{"compound": "Nb3O", "space_group": "R-3c, rhombohedral", "method": "r2SCAN+rVV10", "crystal density [g cm⁻³]": 8.28, "decomposition energy ΔEd (compound minus competing phases) [meV/atom]": 132, "cohesive energy Ec [eV/atom]": 6.79, "density of states at the Fermi level [per eV per atom]": 0.62}
{"compound": "Ni3Ga7", "space_group": "Im-3m, cubic", "method": "DFT-r2SCAN", "crystal density [g cm⁻³]": 7.55, "decomposition energy ΔEd (compound minus competing phases) [meV/atom]": 30, "cohesive energy Ec [eV/atom]": 3.68, "density of states at the Fermi level [per eV per atom]": 0.21}
{"compound": "Ca2Pt4GaGe3", "space_group": "P-4m2", "method": "DFT-r2SCAN", "crystal density [g cm⁻³]": 10.23, "decomposition energy ΔEd (compound minus competing phases) [meV/atom]": 3, "cohesive energy Ec [eV/atom]": 5.01, "density of states at the Fermi level [per eV per atom]": 0.51}
{"compound": "Dy4Se7", "space_group": "Pban, orthorhombic", "method": "DFT-r2SCAN", "crystal density [g cm⁻³]": 7.60, "decomposition energy ΔEd (compound minus competing phases) [meV/atom]": 61, "density of states at the Fermi level [per eV per atom]": 0.22}
{"compound": "Rb2SiSb2", "space_group": "Ibam", "method": "DFT-r2SCAN", "crystal density [g cm⁻³]": 3.72, "decomposition energy ΔEd (compound minus competing phases) [meV/atom]": 42, "cohesive energy Ec [eV/atom]": 2.67}
{"compound": "Sr4Ta6O19", "space_group": "I23, cubic", "method": "r2SCAN+rVV10", "crystal density [g cm⁻³]": 6.97, "decomposition energy ΔEd (compound minus competing phases) [meV/atom]": 89, "cohesive energy Ec [eV/atom]": 7.09}
{"compound": "AgCdZnGaS4", "space_group": "I-4, tetragonal", "method": "r2SCAN+rVV10", "crystal density [g cm⁻³]": 4.65, "decomposition energy ΔEd (compound minus competing phases) [meV/atom]": 2, "cohesive energy Ec [eV/atom]": 3.44}
{"compound": "orthorhombic Cu2ZnSiS4", "method": "r2SCAN+rVV10", "crystal density [g cm⁻³]": 4.09, "decomposition energy ΔEd (compound minus competing phases) [meV/atom]": -17, "cohesive energy Ec [eV/atom]": 4.05, "observed": "density = 3.94 g/cm³ (orthorhombic)"}